Compound, Space group, Case, Method, Y Bader charge q (ground state) [e]
wurtzite AlN, P63mc, "Sc on Al's site next to Y on Al's site, charge 0, atom: Y with 5 N at 2.16 to 2.99 Å, part of the defect", r2SCAN, 1.94